Simulation summary

corundum (alumina), Sc_Al, N_defect = 1E+20 cm-3, zero defect charge | r2SCAN + T-matrix and Boltzmann transport (remark: this method missed its lab check) | lattice thermal conductivity perpendicular to the c axis at 300 K: 34.4 W m-1 K-1 | c-axis lattice thermal conductivity κL at 300 K: 34.8 W m-1 K-1
β-Ga2O3 (C2/m), As on Ga's site, octahedral Ga site, neutral, 1e20 defects/cm³, axes b < c < a | HSE06 (partly with r2SCAN force constants) + T-matrix and Boltzmann transport (remark: the same calculation in r2SCAN missed its lab check) | lattice thermal conductivity along the a axis at 300 K: 11.1 W m-1 K-1 | b-axis lattice thermal conductivity κ_lat at 300 K: 17.5 W m-1 K-1 | lattice contribution to the thermal conductivity normal to both the a and b axes at 300 K: 14.9 W m-1 K-1
zinc-blende silicon carbide, In_Si, 1×10²⁰ cm⁻³ of defects in the -1 charge state, neglecting phonon-carrier scattering | HSE06 (partly with r2SCAN force constants) + T-matrix and Boltzmann transport (remark: the same calculation in r2SCAN missed its lab check on dopants that give free carriers; the defect's scattering is probably a little low; may not be converged in the phonon mesh; from a small supercell, whose images affect the defect strongly) | LTC at 300 K with a 20 nm boundary MFP: 31.6 W m-1 K-1 | LTC at 300 K with a 100 nm boundary MFP: 70.9 W m-1 K-1 | LTC at 300 K with a 1000 nm boundary MFP: 113 W m-1 K-1
bixbyite In2O3 (Ia-3), vacancy on In's site, S6-symmetric In site, charge -3, no free-carrier scattering, 1e20 defects/cm³ | r2SCAN + T-matrix and Boltzmann transport (remark: this method missed its lab check on dopants that give free carriers; the defect's scattering is probably a little low; a lower structure may have been missed; this charge state may not be the stable one) | LTC at 300 K with a 20 nm boundary MFP: 3.12 W m-1 K-1 | LTC at 300 K with a 100 nm boundary MFP: 4.65 W m-1 K-1 | LTC at 300 K with a 1000 nm boundary MFP: 7.23 W m-1 K-1
cubic boron arsenide, Fe_i, neutral defect with 2 unpaired electrons, concentration 1 × 10²⁰ cm⁻³ | r2SCAN + T-matrix and Boltzmann transport (remark: this method missed its lab check; leaves out scattering by the defect's spin or reorientation) | κ_lat at 300 K with defect-induced IFC changes alone (defect mass set to zero): 176 W m-1 K-1
zinc-blende aluminum phosphide, Cu_i, 1×10²⁰ cm⁻³ of defects in the +1 charge state, neglecting phonon-carrier scattering | PBEsol (partly with r2SCAN force constants) + T-matrix and Boltzmann transport (remark: the same calculation in r2SCAN missed its lab check on dopants that give free carriers; the defect's scattering is probably a little low) | LTC at 300 K with a 20 nm boundary MFP: 9.14 W m-1 K-1 | LTC at 300 K with a 100 nm boundary MFP: 16.8 W m-1 K-1 | LTC at 300 K with a 1000 nm boundary MFP: 26.2 W m-1 K-1
AlN (aluminum nitride), Ag_Al, -2 charge state, 1 × 10²⁰ defects per cm³, excluding scattering by free carriers, isotropic average | r2SCAN + T-matrix and Boltzmann transport (remark: this method missed its lab check on dopants that give free carriers; the defect's scattering is probably a little low) | κL (300 K, defect IFC perturbation only): 159 W m-1 K-1
GaN (gallium nitride), Ti_Ga, +1 charge state, 1 × 10²⁰ defects per cm³, excluding scattering by free carriers, isotropic average | r2SCAN + T-matrix and Boltzmann transport (remark: this method missed its lab check on dopants that give free carriers; the defect's scattering is probably a little low) | LTC at 300 K with a 20 nm boundary MFP: 18.9 W m-1 K-1 | LTC at 300 K with a 100 nm boundary MFP: 48.6 W m-1 K-1 | LTC at 300 K with a 1000 nm boundary MFP: 105 W m-1 K-1